First-principles data

compound; space group; system; theory; work function φ [eV]
orthorhombic ordered PdGe₀.₅Si₀.₅(100) slab; Pmn2₁, No. 31; 3.5-Å-thick slab; PBE; 4.75